DFT results

Rh6ZnGaSn4 in P6/mmm
functional: DFT (r2SCAN)
N(E) within ~0.4 eV of EF: 0.608 states/eV per atom
Hill shear modulus: 62.89 GPa
Young's modulus E in the Hill approximation: 165.0 GPa
single-crystal elastic constant C11: 213.2 GPa
single-crystal elastic constant C12: 107.7 GPa
single-crystal elastic constant C13: 99.95 GPa

Na2BeGeSe3S in P1
functional: DFT-PBEsol
computed minimum direct band gap: 2.146 eV